{"compound": "R_h^h-stacked bilayer MoSe2 (AbA AbA)", "system": "under 2 GPa of vertical compressive stress, atomic planes lettered upward, capitals mark anions", "method": "r2SCAN+rVV10", "remark": "not checked against measurements", "energy (enthalpy) relative to AbA BcB stacking [meV per unit cell]": 140.64, "interlayer spacing between the facing atomic planes [Å]": 3.604}